Q: What does PBEsol give for lead zirconate titanate 50/50 (Pb₂ZrTiO₆) (P4mm) (-1.2% biaxial strain in the (001) plane)?
A: The calculated smallest direct gap is 2.211 eV.

Q: What does r2SCAN give for NbWMoSi₆ (Imm2) (at 4 GPa)?
A: The calculated band gap is 0.00 eV.

Q: What does SevenNet-0 (machine-learned potential) give for CoGe (Pm-3m)?
A: The shear modulus (Hill average) is 18.98 GPa, the Young's modulus (Hill average) is 55.04 GPa and the energy relative to the P213 structure is 180.5 meV/atom.

Q: What does r2SCAN give for HfTa2W2C5 (Imm2) (-1.2% uniaxial strain along [010])?
A: The density of states within about 0.2 eV of the Fermi level is 0.378 states/eV per atom, the energy relative to the unstrained cell is 3.050 meV/atom and the uniaxial stress, positive in tension is -7.738 GPa.

Q: What does LDA give for Mo₉PtNiCu (P4mm) (remark: doubtful: it includes the strain energy of another functional's geometry)?
A: The energy of formation is 0.06 eV per atom.

Q: What does MACE-MPA-0 (machine-learned potential) give for europium disilicide (EuSi₂) (P4₁32)?
A: The energy of formation is -0.41 eV per atom.

Task: estimate the PBE result for KRbY₂Cd₂As₄ (Cm) (-1.5% biaxial strain in the (001) plane).
Answer: hole mass (harmonic mean over directions) 0.413 m_e

Q: What does HSE06@PBE give for Ga5Al3Se8 (P3m1) (+2.25% shear strain between [1-100] and [0001])?
A: The calculated smallest direct gap is 1.950 eV.